crystal & space group & method & hydrostatic piezoelectric coefficient [pC/N] & largest piezoelectric shear coefficient [pC/N] & largest coupling of a shear thickness vibration [%] \\
\hline
O$_{2}$Si & I-4, tetragonal & r²SCAN & 0.0 & 4.5 & 1.1 \\